First-principles data

We ran r2SCAN, at 300 K with vibrations on CdAl2O4 (R-3) and found that its volume at 300 K with vibrations by r2SCAN is 13.45 Å³ per atom. We ran r2SCAN on the (001) GaGe$_{6}$As surface (I$\bar{4}$2m) and found that its surface energy is 0.8 J/m2. We ran r2SCAN+rVV10 on HfOS (C2/m) and found that its net moment is 0.0 μB/atom. When Ag$_{6}$ZnSi (P$\bar{6}$m2) is calculated with r2SCAN, the net moment is 0.0 μB/atom. We ran HSE06 on LiTiPtGa (P63mc) and found that its energy of formation is -0.7 eV/atom. We ran r2SCAN on Sc$_{11}$TiO$_{16}$ (I4/mmm) (remark: the magnetic order is undecided) and found that its largest atomic moment is 0.48 μB, its magnetisation is 0.01 T and its size of the spin polarisation at Fermi level is 43 %. When ScTi$_{2}$N$_{3}$ (I4/mmm) (double counting: following, bands: r2scan, kelvin: 600, wavelength: 633) is calculated with r2SCAN+DMFT at 600 K with no U on the anions, the paramagnet's gap in DMFT's optics is 0.0 eV, the reflectance at 633 nm by DMFT is 53 %, the absorption coefficient at 633 nm by DMFT is 36.4 per μm, the weight of the conductivity under 0.5 eV by DMFT, as a share of the bands' is 93 %, the solar absorptance of a metal's flat surface by DMFT is 41 % and the daylight transmittance of a 10 nm film by DMFT is 75 %. When CsNbO$_{2}$F$_{2}$ (Pc) is calculated with PBEsol, the bulk modulus is 50 GPa.